{"compound": "3C-SiC", "space_group": "F-43m", "system": "interstitial Cr, in the lowest form on its migration path", "method": "PBEsol", "remark": "not checked against measurements", "Ω_rel for q = +1 with E_F at the valence-band maximum [Å³]": 11.7, "relaxation volume for q = +1, E_F at the CBM [Å³]": 11.0}
{"compound": "hydroxylated wurtzite ZnO(0001) (5.6 bridging OH/nm²)", "system": "band of the Zn-O stretch of O bonded to Mo and Zn (mixed with the skeletal bend at Mo bonded to Cl and four O; one mode per cell) at the reacting site after the step O-H* + MoO2Cl2 → O-MoO2Cl* + HCl, cell area 1.1 nm²", "method": "r²SCAN+rVV10", "remark": "the slab has an unscreened polarization field; the product may have lower forms", "average bond length for the stretching mode [angstrom]": 1.976, "longitudinal Cartesian force constant between the bonded atoms [eV/Å²]": 5.0, "band composition (share of the assigned motion) [%]": 38}
{"compound": "InGaZnO4 in the amorphous phase", "system": "Ga atom (bonded to 4 O; 3.44 Å from the defect) at interstitial H (charge -1; as a hydroxyl; nearest metals Zn at 2.5 Å, Zn at 2.6 Å, In at 2.6 Å, In at 2.8 Å and Ga at 2.9 Å)", "method": "LAK on r²SCAN geometries", "remark": "such values missed their lab check; a learned potential made the glass; metals trap two of the electrons, and in HSE06 such forms are almost never as stable as charge +1; includes a lasting rearrangement of the glass", "⁷¹Ga C_Q [MHz]": -13.8}
{"compound": "O(2×2)/Ru(0001) surface with hcp-site O at 1/4 ML coverage", "system": "C atom (bonded to 3 C and Ru; one of 3 alike) of intact adsorbed (2,4-dimethylpentadienyl)(ethylcyclopentadienyl)ruthenium, adsorbed at an areal density of 0.99/nm²", "method": "PBEsol ΔSCF on r²SCAN+rVV10 geometries", "remark": "not checked against measurements", "core-level C 1s binding-energy shift (relative to C bonded to 3 C and Ru in gaseous Ru(EtCp)(dmpd), 1.42, 1.43, 1.50 and 2.23 Å from its heavy neighbours, after adding the adsorbate-free surface's work function) [eV]": 0.38}
{"compound": "N vacancy near the interface of a Si3N4 layer on the polar faces of Al0.25Ga0.75N", "system": "2.3 Å inside the a-Si3N4 layer, measured from interface 2 with the N-face (000-1) of Al0.25Ga0.75N, site bonded to 3 Si atoms", "method": "TASK", "remark": "one site in one model; a metastable level in HSE06; the defect moves or rebonds away from this site; a nearby site is lower; a lower state of another sort isn't counted; not converged with the cell's size; the same calculation in HSE06 missed its lab check", "(+2/+1) charge transition level above the VBM of Al0.25Ga0.75N [eV]": 1.55}
{"compound": "a-In–Ga–Zn–O with cation ratio In:Ga:Zn = 3:1:2", "system": "In atom (bonded to 5 O at 2.06 to 2.30 Å), defect-free, melt-quenched sample 3", "method": "LAK on r²SCAN geometries", "remark": "such values missed their lab check, which had only other elements; a learned potential made the glass", "¹¹⁵In NMR quadrupolar coupling parameter C_Q [MHz]": 172}
{"compound": "Ta((CH3)3CN)(NH3) adsorbed on N-terminated ε-TaN(10-11)", "method": "r²SCAN+rVV10//rev-vdW-DF2", "remark": "the same calculation in rev-vdW-DF2 missed its lab check", "reaction energy to form it from solid tantalum and gaseous CH4, NH3 and H2 [eV]": 0.64}
{"compound": "barium-doped ZrO2, monoclinic P21/c polymorph, 6.25% cation-site substitution, 3.12% of O sites vacant as compensation", "system": "film constrained in plane to the (111) net of the polar phase, biaxially strained by +2%, own lowest-energy orientation, alloy modeled by one Zr30Ba2O62 SQS", "method": "PBEsol", "remark": "not checked against measurements", "tr(ε^S)/3 (static, relative)": 22.3, "static permittivity normal to the film at fixed strain, with its long axis at about 55° to the film's normal, its twofold axis at about 55° to the film's normal and the normal within its obtuse angle": 23.4, "tr(ε_∞)/3": 5.39, "lowest eigenvalue of the clamped static dielectric tensor": 18.7, "middle principal static relative permittivity at fixed strain": 23.8, "highest principal static relative permittivity at constant strain": 24.3}